Simulation summary

r²SCAN+rVV10 gives a neutral Sb-site vacancy in BaSb2Te4 (Pnma, orthorhombic) a net magnetic moment of the vacancy supercell relative to the pristine supercell of 0.00 μB.